When Ni (111) in contact with B-terminated W2B (001) is calculated with r²SCAN+rVV10, the metal–substrate distance is 1.43 Å. When Ru (0001) in contact with Ti-terminated Ti2AlC (0001) is calculated with r²SCAN+rVV10, the metal–substrate distance is 2.27 Å.